ωB97M-V//ωB97X-D3(BJ) predicts that the gas-phase dissociative ionization e⁻ + Si(OMe)3(acac) → Si(OMe)3 + acac⁺ (rearranged) + 2 e⁻ (acac: acetylacetonato) (remark: not checked against measurements) has a thermochemical threshold energy at 0 K of 12.78 eV.
CCSD(T)//ωB97X-D3(BJ) gives AlI3⁺ + AlI3⁻ pair formation from an isolated [AlI3]2 molecule under electron impact (remark: not checked against measurements) a thermochemical threshold energy at 0 K of 8.64 eV.
CCSD(T)//ωB97X-D3(BJ) gives the gas-phase dissociative ionization e⁻ + HfCl4(NCMe) → HfCl4⁺ + MeCN + 2 e⁻ (NCMe: acetonitrile) (remark: not checked against measurements) a thermochemical threshold energy at 0 K of 12.25 eV.
B2GP-PLYP-D3(BJ)//ωB97X-D3(BJ) gives the gas-phase ion-pair formation e⁻ + V(NtBu)Cl3 → V(NtBu)Cl2⁺ + Cl⁻ + e⁻ (remark: not checked against measurements) a thermochemical threshold energy at 0 K of 8.52 eV.